Computed values

With DFT-r2SCAN, we obtain for Ta4ReWMnCr (space group Pm) (2 + 2 superlattice) a mean distance from Mn to its 8 nearest neighbours of 2.687 Å and a mean distance from Cr to its 8 nearest neighbours of 2.699 Å.